Simulation summary

CdHgSSe (R3m, No. 160), under uniaxial strain of -1.5% in the [0001] direction, other dimensions fixed; PBEsol; energy difference ΔE with respect to the unstrained lattice 1.843 meV/atom; uniaxial normal stress (compression negative) -1.316 GPa
K4ZnP2 (R-3m, No. 166), +0.5% biaxial strain parallel to (0001); CHGNet 0.3.0 (machine-learned potential); energy difference ΔE with respect to the unstrained lattice 0.142 meV/atom; average in-plane normal stress (+ tensile, − compressive) 0.131 GPa
Ga4N3As (Cm, No. 8); PBE; crystal density 5.697 g cm⁻³; average nearest-neighbor distance 2.047 Å; cell parameter a 12.79 Å; b 3.392 Å; c lattice constant 5.993 Å; β (conventional cell) 117.4 deg
InAlPSb (R3m), +1% biaxial strain in the (0001) plane; HSE06; theoretical minimum direct energy gap 0.615 eV
Ga4B3Sb7 (R3m, No. 160); PET-OMat-S (machine-learned potential); formation energy from the elements 0.24 eV per atom
TaNb2Co3 (P4/mmm, No. 123), moments aligned ferromagnetically; LDA (remark: doubtful: it includes the strain energy of another functional's geometry); formation energy from the elements -0.05 eV per atom
Si2GeO6 (C2, No. 5), under uniaxial strain of +1% in the [010] direction, other dimensions fixed; PBE; average nearest-neighbor distance 1.642 Å; smallest first-neighbour distance of germanium 1.745 Å; distance from Ge to its farthest first-shell neighbor 1.747 Å
MgGePBi (R3m, No. 160), at a pressure of 2 GPa; PET-MAD-S 1.6 (machine-learned potential); volume 25.1 Å3/atom
HfNbAlC (P63mc, No. 186); PBE; DOS within ~0.4 eV of EF 0.321 states/eV per atom
tin monoxide (SnO), isolated sheet; HSE06@PBE; theoretical minimum direct energy gap 3.671 eV
ilmenite-type calcium stannate, under uniaxial strain of +1% in the [0001] direction, other dimensions fixed; PBEsol; total (electronic + ionic) dielectric constant 11.0 [lab value: unstrained CaSnO3 (Pnma): static permittivity = 14 (ceramic)]
mixed-valence perovskite CsAuCl3, under uniaxial strain of +2.4% in the [001] direction, other dimensions fixed; PBEsol; average nearest-neighbor distance 2.593 Å; smallest first-neighbour distance of gold 2.300 Å; distance from Au to its farthest first-shell neighbor 2.330 Å